Crystal	System	Method	Remark	Result
the aqueous cleavage of the Ge-O bond of GeH(GeH3)2-OH (a cluster model of germanium) by F⁻	3 further explicit waters, etchant at 1 mol/L, associative path	ωB97M-V/C-PCM//B3LYP-D4	this method missed its lab check	ΔG‡(25 °C, largest rise from reactants or any earlier minimum) 80.7 kJ mol⁻¹; log₁₀(k_TST/s⁻¹) per bond (25 °C, [etchant] = 1 M) -1.4
Si–N bond scission by N(CH3)4⁺/OH⁻ in water for the Si(NH2)F2-NHSiH3 cluster model of silicon nitride	3 further explicit waters, etchant at 1 mol/L, its parts already together, an alternative to the lowest path found, associative path	ωB97M-V/C-PCM//B3LYP-D4	this method missed its lab check; ωB97M-V's Si-N barriers are far below those from measured etch rates	ΔG‡(25 °C, largest rise from reactants or any earlier minimum) 70.1 kJ mol⁻¹
oxidative reaction between the HO2⁻ ion and the Si–H bond of Si(SiH3)F2–H (a molecular model of silicon) in aqueous medium	3 further explicit waters, etchant at 1 mol/L, an alternative to the lowest path found, multistep oxidation	r2SCAN-D4/SMD//B3LYP-D4	this method missed its lab check; rough, as a constrained structure stands in for a saddle	ΔG‡(25 °C, largest rise from reactants or any earlier minimum) 56.2 kJ mol⁻¹
the aqueous cleavage of the Si-O bond of SiF3-OGa(OH)2(H2O) (a cluster model of a silicate of Ga) by HF2⁻	3 further explicit waters, etchant at 1 mol/L, an alternative to the lowest path found, associative path	PBE0-D3(BJ)/SMD//B3LYP-D4	this method missed its lab check; the metal has fewer neighbors than in many solids, so may react far more easily than its film; the metal may hold too few waters; forms with a further bridge, which can be much lower, were left out	ΔG‡(25 °C, largest rise from reactants or any earlier minimum) 46.5 kJ mol⁻¹